DFT results

formula, case, method, remark, log10 of the forward rate constant in s⁻¹ at 200 °C, log10 of the forward rate constant in s⁻¹ at 300 °C, log10 of the forward rate constant in s⁻¹ at 400 °C
reaction RhCp(CO)2* → Rh(cyclo[CCHCHCHCH])(CO)2* + H* on Rh(211) precovered with 7.9 O per nm², 1.78 nm² cell, harmonic transition-state theory on RPBE//rev-vdW-DF2, "the layer rearranges into a higher form than its reference, and a lower one may exist; an adsorbate's ring lies on the surface, and has nearly left its metal; may be too fast, as any rise to the separated fragments isn't counted; the reactant is unbound in this method, so this means little", 3.2, 5.0, 6.2